Simulation summary

## tetragonal MgCdTe₂ in P4̄m2, biaxial ε∥ = +1.2%, (001) plane
GGA-PBEsol results
energy relative to the unstrained cell: 1.071 meV/atom
mean in-plane stress, positive in tension: 0.432 GPa